Computed values

| Compound | Symmetry | System | Functional | Remark | Cell spin magnetic moment [μ_B] | Maximum site-projected spin moment [μ_B] |
|---|---|---|---|---|---|---|
| Rb2Li4SbBi | Pmm2 | neutral Li-on-Sb antisite, 32-atom cell | DSH | doubtful: a hybrid seldom loses a moment, so this one has probably kept a false state from its start | 0.000 | 0.011 |
| CaS2O6 | - | Sc substituting for Ca in a sheet, 1 in 4 | LDA | - | 1 | 0.821 |
| ramsdellite TiO2 | Pnma | Ca substituting for Ti, 25% Ca | N12 | - | 2 | 0.942 |
| B4P2AsSb | Pmm2 | v(B)[0] (next to 2 As and 2 P), 32 atoms/cell | TM | doubtful: the moment doesn't fit the electron count, so bands are partly filled on this k-mesh | 1.806 | 0.146 |